{"formula": "monoclinic BiInAu3", "sg": "P2/m", "xc": "PBE", "remark": "doubtful: the k-mesh, or the interpolation on it, may be too coarse", "density of electronic states g(E) within roughly 0.2 eV on either side of the Fermi level [states/eV per atom]": 0.325}
{"formula": "rhombohedral MnAuS2", "sg": "R-3m", "xc": "PBEsol", "atomic volume [Å³ per atom]": 16.4}